Simulation summary

We ran optB88-vdW//rev-vdW-DF2 on flake-C13 adsorbed on Ru(10-15) (flake-C13: three fused rings of six bare carbon atoms, around one that they share) (remark: the same calculation in rev-vdW-DF2 missed its lab check) and found that its formation energy ΔE_f with respect to gaseous CH4 and H2 is 18.73 eV.
When HfCp adsorbed on Si-terminated HfSi(210) (axes b < c < a) is calculated with RPBE//rev-vdW-DF2 (remark: the same calculation in rev-vdW-DF2 missed its lab check), the formation energy E_f with respect to solid hafnium and gaseous CH4 and H2 is 5.71 eV.
When MoN adsorbed on the Mo(111) surface is calculated with r2SCAN+rVV10//rev-vdW-DF2 (remark: the same calculation in rev-vdW-DF2 missed its lab check), the formation energy E_f with respect to solid molybdenum and gaseous NH3 and H2 is -0.17 eV.
When CCHC(CHC)CHC adsorbed on the Co(0001) surface is calculated with rev-vdW-DF2 (remark: this method missed its lab check), the formation energy ΔE_f with respect to gaseous CH4 and H2 is 8.27 eV.
When Co(tmeda)(C2H5)Cl adsorbed on Al/Co-terminated CoAl(110) (tmeda: tetramethylethylenediamine) is calculated with optB88-vdW//rev-vdW-DF2 (remark: the same calculation in rev-vdW-DF2 missed its lab check; the program warned about an electronic state; some starts fell apart, so it may be short-lived), the E_form (ref. Co(s), CH4(g), NH3(g), HCl(g), H2(g)) is 5.43 eV.
When nitrogen incorporated in place of oxygen in the amorphous InGaZnO4 network (at an O site originally bonded to In at 2.06 Å, Zn at 2.16 Å, In at 2.21 Å, In at 2.24 Å, Fermi level at the conduction band minimum, against ½N2 and ½O2) is calculated with HSE06 (relaxed in HSE06) (remark: a learned potential made the glass; not checked against measurements, and a related check on crystals missed; one site in one model; includes a lasting rearrangement of the glass), the formation energy of the defect in the -1 charge state is 3.70 eV.
When SiClF adsorbate on Ni-terminated δ-Ni2Si(100) (lattice axes b < a < c) is calculated with r2SCAN+rVV10//rev-vdW-DF2 (remark: the same calculation in rev-vdW-DF2 missed its lab check), the ΔE_form (ref. HF(g), SiH4(g), HCl(g), H2(g)) is -3.49 eV.
When SiH3* on Si-terminated t-MoSi2(112) is calculated with optB88-vdW//rev-vdW-DF2 (remark: the same calculation in rev-vdW-DF2 missed its lab check), the formation energy ΔE_f with respect to gaseous SiH4 and H2 is -0.80 eV.
When O adatom on Ni(111) is calculated with rev-vdW-DF2 (remark: this method missed its lab check), the formation energy ΔE_f with respect to gaseous H2O and H2 is -0.05 eV.
We ran RPBE//rev-vdW-DF2 on CH3C(O)CHC(C)O adsorbed on Si-terminated CoSi2(111) (remark: the same calculation in rev-vdW-DF2 missed its lab check; the surface itself rearranges) and found that its reaction energy to form it from the gases CH4, H2O and H2 is 7.15 eV.
When a-InGaZnO (In:Ga:Zn = 1:3:6) with one O atom replaced by F (in place of an O atom that was bonded to Ga at 1.82 and 1.83 Å and Zn at 1.98 Å, Fermi level at the bottom of the conduction band, with 1/2 F2 and 1/2 O2 as references) is calculated with HSE06 (relaxed in HSE06) (remark: a learned potential made the glass; not checked against measurements; one site in one model; the ion has left its site, so it's more like an interstitial near a neutral vacancy), the formation energy of the defect in the -1 charge state is 0.38 eV.
We ran DD-PBE0 on F interstitial in amorphous In-Ga-Zn-O (In:Ga:Zn = 3:1:1) (fluoride site at q = -1, F–In bond lengths 2.15, 2.27 and 2.38 Å, E_F at the CBM, referenced to ½F2) (remark: a learned potential made the glass; not checked against measurements; one site in one model; includes a lasting rearrangement of the glass) and found that its formation energy of the defect in the -1 charge state is -2.99 eV.
When COH(ads) on Al3Sc(111) with Al/Sc termination is calculated with optB88-vdW//rev-vdW-DF2 (remark: the same calculation in rev-vdW-DF2 missed its lab check), the reaction energy to form it from the gases CH4, H2O and H2 is 2.04 eV.
When AlH2(ads) on IrAl(110) with Al/Ir termination is calculated with optB88-vdW//rev-vdW-DF2 (remark: the same calculation in rev-vdW-DF2 missed its lab check; a bond is so stretched that an adsorbate may be little more than its pieces), the E_f relative to Al(s) and H2(g) is -1.94 eV.
When CCCCC adsorbed on Rh(211) is calculated with r2SCAN+rVV10//rev-vdW-DF2 (remark: the same calculation in rev-vdW-DF2 missed its lab check; the slab's lower magnetic state isn't used), the formation energy ΔE_f with respect to gaseous CH4 and H2 is 8.03 eV.
When Cp adsorbed on Mo/N-terminated β-Mo2N(001) is calculated with rev-vdW-DF2 (remark: this method missed its lab check), the formation energy ΔE_f with respect to gaseous CH4 and H2 is 3.85 eV.
We ran HISS on a-InGaZnO (In:Ga:Zn = 3:2:1) with one O atom replaced by N (original O coordination: 1 Ga at 1.88 Å, 1 Zn at 1.98 Å, 2 In at 2.36 and 2.58 Å, electron chemical potential at the CBM, referred to half a molecule each of N2 and O2) (remark: a learned potential made the glass; not checked against measurements, and a related check on crystals missed; a single hole may be bound too weakly; one site in one model) and found that its formation energy of the defect in the 0 charge state is 4.41 eV.
We ran rev-vdW-DF2 on COH adsorbed on Si-terminated IrSi(011) (axes b < a < c) (remark: this method missed its lab check) and found that its reaction energy to form it from the gases CH4, H2O and H2 is 1.91 eV.
When CH3CH2CH2 adsorbed on the Al-terminated Al3Ta(110) surface is calculated with optB88-vdW//rev-vdW-DF2 (remark: the same calculation in rev-vdW-DF2 missed its lab check), the formation energy ΔE_f with respect to gaseous CH4 and H2 is 1.46 eV.
When CCHNC(ads) on CoSi(100) with Co/Si termination is calculated with optB88-vdW//rev-vdW-DF2 (remark: the same calculation in rev-vdW-DF2 missed its lab check), the reaction energy to form it from the gases CH4, NH3 and H2 is 5.12 eV.
When atomic H on the Si-terminated C54-TiSi2(111) surface precovered with 18.4 Si atoms/nm² (periodic surface cell of 1.36 square nanometres) is calculated with r2SCAN+rVV10//rev-vdW-DF2 (remark: the same calculation in rev-vdW-DF2 missed its lab check on clean surfaces; the surface itself rearranges; the layer rearranges into a lower form than its reference; an adsorbed state may be short-lived; the layer is metastable), the E_form (ref. H2(g)) is -0.94 eV and the adsorption energy penalty vs. the clean surface (positive = weaker binding) is -0.63 eV.
When Ir(cod)Cp adsorbed on Ir(211) (cod: 1,5-cyclooctadiene) is calculated with rev-vdW-DF2 (remark: this method missed its lab check), the formation energy (against Ir(cod)Cp(g)) is -2.19 eV and the formation energy E_f with respect to solid iridium and gaseous CH4 and H2 is 12.15 eV.
We ran optB88-vdW//rev-vdW-DF2 on OH adsorbed on the Si-terminated Mo5Si3(110) surface (remark: the same calculation in rev-vdW-DF2 missed its lab check) and found that its formation energy ΔE_f with respect to gaseous H2O and H2 is -1.07 eV.
We ran HSE06 hybrid DFT on a Ga vacancy near the interface of Al2O3 on GaN(0001) (4.2 Å into the GaN from interface 2, the N face, (000-1), of GaN against Al2O3, at a site bonded to 4 N, Fermi level at the VBM of GaN, against α-Ga) (remark: one site in one model; a hybrid's energy for a metal is a doubtful reference; not checked against measurements) and found that its formation energy, charge state 0 is 7.84 eV, its formation energy, charge state -1 is 9.27 eV, its formation energy, charge state -2 is 11.07 eV and its formation energy, charge state -3 is 13.27 eV.